crystal; symmetry; method; calculated minimum direct band gap [eV]
PbGe2SeTe2; P3m1; HISS; 1.180
Na2BaO2; P-3m1; PBEsol; 2.856
SiSSe; Cmmm; r2SCAN-L; 2.294
Al3GaSi2O10; Pnn2; HSE06; 6.414